{"compound": "In-Ga-Zn oxide (amorphous, 1:4:1 metal atomic ratio)", "system": "Ga atom (bonded to 4 O at 1.84 to 1.89 Å) (the lower in coupling of 2 such), defect-free quenched configuration #3", "method": "r2SCAN meta-GGA", "remark": "such values missed their lab check; a learned potential made the glass", "⁷¹Ga QCC (C_Q) [MHz]": 10.1, "EFG asymmetry parameter η": 0.09}
{"compound": "amorphous InGaO_x (In/Ga = 1/5)", "system": "Ga atom (bonded to 4 O at 1.85 to 1.89 Å) (the highest in coupling of 3 such), defect-free quenched configuration #7", "method": "HSE06 on r2SCAN geometries", "remark": "such values missed their lab check; a learned potential made the glass", "⁷¹Ga QCC (C_Q) [MHz]": 22.7}
{"compound": "amorphous GaZnO_x (Ga/Zn = 1/1)", "system": "Ga atom (bonded to 4 O; to 5 O without the defect; 3.83 Å from the defect) at interstitial H (charge -1; as a hydroxyl; nearest metals Ga at 2.4 Å, Zn at 2.5 Å, Zn at 2.5 Å, Ga at 2.8 Å and Ga at 3.0 Å)", "method": "HSE06 on r2SCAN geometries", "remark": "such values missed their lab check; a learned potential made the glass; metals trap two of the electrons; the sign means little, as η is near 1", "⁷¹Ga QCC (C_Q) [MHz]": 16.9}
{"compound": "amorphous InGaO_x (In/Ga = 1/2)", "system": "Ga atom (bonded to 4 O at 1.80 to 1.87 Å) (the lower in coupling of 2 such), defect-free quenched configuration #8", "method": "HSE06 on r2SCAN geometries", "remark": "such values missed their lab check; a learned potential made the glass", "⁷¹Ga QCC (C_Q) [MHz]": 13.9}
{"compound": "amorphous GaZnO_x (Ga/Zn = 5/1)", "system": "Ga atom (bonded to 5 O; to 6 O without the defect; 3.38 Å from the defect) at an O vacancy holding one H (charge +1; as H on metal; the missing O was bonded to 3 Ga; nearest metals Ga at 1.7 Å, Ga at 1.8 Å, Ga at 2.6 Å, Ga at 3.3 Å and Ga at 3.4 Å)", "method": "LAK on r2SCAN geometries", "remark": "such values missed their lab check; a learned potential made the glass; includes a lasting rearrangement of the glass", "⁷¹Ga QCC (C_Q) [MHz]": 24.3}
{"compound": "amorphous GaZnO_x (Ga/Zn = 2/1)", "system": "Ga atom (neighbours O at 1.82, 1.83, 1.88 and 1.89 Å; nearest metal Zn at 2.85 Å; 3.8 Å from the defect) at interstitial H (charge +1; as a hydroxyl; nearest metals Ga at 2.3 Å, Zn at 2.6 Å, Zn at 2.6 Å, Ga at 3.0 Å and Zn at 3.3 Å)", "method": "HSE06 on r2SCAN geometries", "remark": "such values missed their lab check; a learned potential made the glass", "⁷¹Ga QCC (C_Q) [MHz]": 15.0, "EFG asymmetry parameter η": 0.80}
{"compound": "amorphous InGaO_x (In/Ga = 1/1)", "system": "Ga atom (bonded to 4 O; 3.87 Å from the defect) at an O vacancy holding one H (charge +1; as H on metal; the missing O was bonded to 2 In and 2 Ga; nearest metals Ga at 2.1 Å, In at 2.2 Å, Ga at 2.4 Å, In at 2.9 Å and In at 3.4 Å)", "method": "r2SCAN meta-GGA", "remark": "such values missed their lab check; a learned potential made the glass; the structure isn't a minimum in HSE06; the sign means little, as η is near 1", "⁷¹Ga QCC (C_Q) [MHz]": -19.8, "EFG asymmetry parameter η": 0.94}
{"compound": "amorphous Ga2O3", "system": "Ga atom (bonded to 4 O; 2.87 Å from the defect) at an O vacancy holding two H (charge 0; as two H on metals; the missing O was bonded to 3 Ga; nearest metals Ga at 1.8 Å, Ga at 1.9 Å, Ga at 2.0 Å, Ga at 2.8 Å and Ga at 3.2 Å)", "method": "r2SCAN meta-GGA", "remark": "such values missed their lab check; a learned potential made the glass", "⁷¹Ga QCC (C_Q) [MHz]": 13.5, "EFG asymmetry parameter η": 0.44}
{"compound": "In-Ga-Zn oxide (amorphous, 1:3:6 metal atomic ratio)", "system": "Ga atom (bonded to 4 O; 3.45 Å from the defect) at an O vacancy holding one H (charge -1; as H on metal; the missing O was bonded to 2 Ga and 2 Zn; nearest metals Zn at 1.8 Å, Zn at 2.2 Å, Ga at 2.7 Å, Ga at 3.1 Å and Ga at 3.4 Å)", "method": "HSE06 on r2SCAN geometries", "remark": "such values missed their lab check; a learned potential made the glass; it may ionize in a larger cell; metals trap two of the electrons, and in HSE06 such forms are almost never as stable as charge +1", "⁷¹Ga QCC (C_Q) [MHz]": 19.2}
{"compound": "In-Ga-Zn oxide (amorphous, 2:3:1 metal atomic ratio)", "system": "Ga atom (bonded to 4 O; 3.14 Å from the defect) at an O vacancy holding one H (charge +1; as H on metal; the missing O was bonded to 3 In; nearest metals In at 2.0 Å, In at 2.1 Å, In at 2.4 Å, Ga at 3.1 Å and Zn at 3.3 Å)", "method": "r2SCAN meta-GGA", "remark": "such values missed their lab check; a learned potential made the glass", "⁷¹Ga QCC (C_Q) [MHz]": -15.1, "EFG asymmetry parameter η": 0.82}
{"compound": "In-Ga-Zn oxide (amorphous, 2:1:2 metal atomic ratio)", "system": "Ga atom (bonded to 4 O; to 5 O without the defect; 2.14 Å from the defect) at an O vacancy (charge 0; the missing O was bonded to 2 In and 1 Ga; nearest metals In at 1.5 Å, In at 2.0 Å, Ga at 2.1 Å, Ga at 3.2 Å and Zn at 3.4 Å)", "method": "LAK on r2SCAN geometries", "remark": "such values missed their lab check; a learned potential made the glass", "⁷¹Ga QCC (C_Q) [MHz]": 18.9}
{"compound": "amorphous InGaO_x (In/Ga = 2/1)", "system": "Ga atom (bonded to 5 O at 1.84 to 2.05 Å), defect-free quenched configuration #4", "method": "HSE06 on r2SCAN geometries", "remark": "such values missed their lab check; a learned potential made the glass", "⁷¹Ga QCC (C_Q) [MHz]": 15.5}
{"compound": "In-Ga-Zn oxide (amorphous, 1:1:2 metal atomic ratio)", "system": "Ga atom (bonded to 4 O; 3.25 Å from the defect) at an O vacancy holding two H (charge 0; as two H on metals; the missing O was bonded to 2 In and 2 Zn; nearest metals Zn at 1.8 Å, In at 2.2 Å, In at 2.4 Å, Zn at 2.6 Å and Ga at 3.3 Å)", "method": "HSE06 on r2SCAN geometries", "remark": "such values missed their lab check; a learned potential made the glass", "⁷¹Ga QCC (C_Q) [MHz]": 15.6}
{"compound": "In-Ga-Zn oxide (amorphous, 1:3:2 metal atomic ratio)", "system": "Ga atom (with a share of the trapped electrons; neighbours O at 1.88, 1.88 and 1.90 Å; nearest metal Zn at 2.49 Å; 1.61 Å from the defect) at an O vacancy with one H 3.6 Å away (charge -1; as H on metal; the missing O was bonded to 1 Ga and 3 Zn; the metals nearest to the vacant site are Zn at 1.2 Å, Ga at 1.6 Å, Zn at 2.4 Å, Ga at 3.0 Å and Ga at 3.5 Å)", "method": "HSE06 on r2SCAN geometries", "remark": "such values missed their lab check; a learned potential made the glass; metals trap two of the electrons, and in HSE06 such forms are almost never as stable as charge +1; the sign means little, as η is near 1", "⁷¹Ga QCC (C_Q) [MHz]": 17.9, "EFG asymmetry parameter η": 0.87}
{"compound": "a-InGaZnO4", "system": "Ga atom (bonded to 4 O; 3.90 Å from the defect) at an O vacancy with one H 2.7 Å away (charge -1; as H on metal; the missing O was bonded to 1 In and 2 Zn; the metals nearest to the vacant site are Zn at 1.2 Å, Zn at 1.8 Å, In at 2.3 Å, Ga at 2.9 Å and Ga at 2.9 Å)", "method": "LAK on r2SCAN geometries", "remark": "such values missed their lab check; a learned potential made the glass; metals trap two of the electrons, and in HSE06 such forms are almost never as stable as charge +1", "⁷¹Ga QCC (C_Q) [MHz]": 11.4}
{"compound": "amorphous GaZnO_x (Ga/Zn = 1/2)", "system": "Ga atom (bonded to 4 O; 3.02 Å from the defect) at an O vacancy (charge +2; the missing O was bonded to 1 Ga and 2 Zn; nearest metals Ga at 1.9 Å, Zn at 2.6 Å, Zn at 3.0 Å, Ga at 3.0 Å and Zn at 3.6 Å)", "method": "HSE06 on r2SCAN geometries", "remark": "such values missed their lab check; a learned potential made the glass", "⁷¹Ga QCC (C_Q) [MHz]": 19.3}
{"compound": "amorphous GaZnO_x (Ga/Zn = 1/5)", "system": "Ga atom (bonded to 4 O at 1.82 to 1.91 Å), defect-free quenched configuration #5", "method": "HSE06 on r2SCAN geometries", "remark": "such values missed their lab check; a learned potential made the glass", "⁷¹Ga QCC (C_Q) [MHz]": -17.4}